Within HSE06 (partly with r2SCAN force constants) + T-matrix and Boltzmann transport, a Ni-on-In substitution (Ni_{In}) in bixbyite indium sesquioxide (#206) (S6-symmetric In site, charge +1, no free-carrier scattering, 1e20 defects/cm³) (remark: the same calculation in r2SCAN missed its lab check on dopants that give free carriers; the change in the bonds probably reaches beyond the atoms calculated) is found to have a ⟨τ_ph-def⁻¹⟩ at 0.5 THz (mass difference only) of 0.0035 ns⁻¹, a ⟨τ_ph-def⁻¹⟩ at 1 THz (mass difference only) of 0.053 ns⁻¹, a ⟨τ_ph-def⁻¹⟩ at 1.5 THz (mass difference only) of 0.27 ns⁻¹, a ⟨τ_ph-def⁻¹⟩ at 2 THz (mass difference only) of 0.90 ns⁻¹, a ⟨τ_ph-def⁻¹⟩ at 3 THz (mass difference only) of 9.0 ns⁻¹ and a ⟨τ_ph-def⁻¹⟩ at 4 THz (mass difference only) of 22 ns⁻¹. Within DFT (PBEsol), randomly placed Mo vacancies in Mo2N (I41/amd) (3.1 per 100 lattice sites, or 5% of the Mo sites) (remark: the perfect host distorts too; even the perfect host changes shape in PBEsol, so it may not keep this structure) is found to have a root-mean-square displacement of atoms from their ideal lattice positions of 0.09 Å and a largest principal strain against the perfect crystal at equal volume (in any cell, uncertain by up to 2 points) of 1.7 %.